Calculated properties

a single iron adatom at an A-type step, with its square microfacet, on Ru(0001) was studied in transition-state theory on r2SCAN+rVV10 with PBEsol's prefactor (remark: this method missed its lab check on barriers; the slab's magnetism may be an artefact), where its edge-diffusion jump rate per path along the base of the step at 25 °C equals 72 s⁻¹, its edge-diffusion jump rate per path along the base of the step at 100 °C equals 11000 s⁻¹, its edge-diffusion jump rate per path along the base of the step at 250 °C equals 3.7e+06 s⁻¹ and its edge-diffusion jump rate per path along the base of the step at 400 °C equals 9.1e+07 s⁻¹.